DFT results

Al2Mo4WTa (R-3m, #166), hafnium-on-tantalum substitution, substituted fraction x = 1/4 by r²SCAN+SOC -> substitution energy 0.55 eV
CdClI, F substituting for Cl in a sheet, 1 in 12 by r²SCAN+SOC (remark: doubtful: it includes the strain energy of another functional's geometry) -> substitution energy -1.42 eV
Ag2B2S3Se (C2, #5), tellurium-on-sulfur substitution (site 2 of 2), substituted fraction x = 1/12 by MACE-MPA-0+D3(BJ) (machine-learned potential) -> substitution energy 1.55 eV
In5AlP5Sb (P3m1), S substituting for P (site 2 of 5), 1 in 15 by HSE06 hybrid DFT (remark: doubtful) -> substitution energy 0.51 eV
MnSe (Pmm2), Ag substituting for Mn (7-fold site), 1 in 12 by SevenNet-0 (machine-learned potential) (remark: doubtful: the cells may differ in a second way, such as a distortion that only some of them made, so their differences needn't come from the stated change) -> substitution energy -0.02 eV
TlRbS (P3m1, #156), selenium-on-sulfur substitution, substituted fraction x = 1/9 by PET-OMat-S+D3(BJ) (machine-learned potential) -> substitution energy 0.09 eV
PdHfTe4 (P-3m1, #164), chlorine-on-tellurium substitution (next to 3 Pd), substituted fraction x = 1/16 by DFT-LDA (remark: doubtful: it includes the strain energy of another functional's geometry) -> substitution energy -0.55 eV
Sn2Zn2AsSb3 (C2, #5), tellurium-on-antimony substitution (site 1 of 2), substituted fraction x = 1/12 by r2SCAN meta-GGA (remark: doubtful) -> substitution energy 0.09 eV
TeSe2, gallium-on-tellurium substitution in a sheet, substituted fraction x = 1/16 by AM05 (remark: doubtful: it includes the strain energy of another functional's geometry) -> substitution energy -0.62 eV
In4Ga4PSb7 (Pm), Pb substituting for Ga (site 1 of 4), 1 in 8 by DFT (PBEsol) (remark: doubtful) -> substitution energy 0.95 eV
hexagonal zinc monosulfide, platinum-on-zinc substitution, substituted fraction x = 1/18 by SevenNet-0 (machine-learned potential) -> substitution energy 1.45 eV
Sc2S3 (Fddd), Sb substituting for Sc (site 1 of 2), 1 in 16 by DFT (PBEsol) -> substitution energy 4.56 eV